DFT results

- diamond cubic Si [Fd3̄m, No. 227], Wᵢ, charge +1, spin 1/2, about C3v symmetry, nucleus: Si with 4 Si at 2.36 to 2.47 Å and 1 W at 2.73 Å, 2.73 Å from the atom with the most spin, mean of 3 alike: HSE06 (remark: sensitive to the k-mesh; the isotropic part lacks core polarization) A_iso(²⁹Si) -10.5 MHz, ²⁹Si dipolar hyperfine coupling T (A∥ = a_iso + 2T) -10.3 MHz